First-principles data

According to MS-PBEl, orthorhombic TaMo$_2$ in Cmcm, No. 63 has a DOS within ~0.2 eV of E$_F$ of 0.503 states/eV per atom.
According to HISS, cubic Laves phase ZrCo$_2$ (uniaxially strained by +1.6% along [001], zero transverse strain) has a DOS within ~0.2 eV of E$_F$ of 0.652 states/eV per atom.
According to HSE06, Ti6AgGa in P-6m2 (remark: doubtful: the average over energy may be far from the value at the Fermi level itself, and can even change the other way) has a DOS within ~0.2 eV of E$_F$ of 1.055 states/eV per atom.
According to r²SCAN, tetragonal LiYSn$_2$ in I4/mmm, No. 139 has a DOS within ~0.2 eV of E$_F$ of 0.313 states/eV per atom, an average band velocity magnitude at E$_F$ of 6.849 10⁵ m/s, a direction-averaged ω$_p$ of 4.499 eV, an intraband plasma frequency ω$_p$ (E ∥ ab) of 4.865 eV, a bare c-axis plasma frequency ω$_p$,c of 3.660 eV and a direction-averaged ρλ of 19.90 10⁻¹⁶ Ω m².